{"compound": "La2O3 in the amorphous state", "system": "reaction La-O + H2 → La-H + H-O of one molecule with one La-O bond, at one 2.44 Å bond chosen for a low-lying TS, where the attacked La has 6 O neighbors and the leaving O has 4 La, at 90°, 119° and 137° to the bond", "method": "r²SCAN+rVV10", "remark": "a learned potential made the glass", "ZPE correction to the energy of the reactant complex (relative to the isolated molecule and pristine glass) [eV]": 0.17}